Simulation summary

PBEsol gives tetragonal AuCuGa2Te4 (space group I-42m) a lowest optical phonon at the zone centre (negative if imaginary) of 36.17 cm⁻¹. r2SCAN predicts that Ba2CaSnTe4 (space group P2/m) has a lowest optical phonon at the zone centre (negative if imaginary) of 33.61 cm⁻¹, a mean electronic relative permittivity of 7.552 and a long-wavelength refractive index (mean over directions) of 2.748.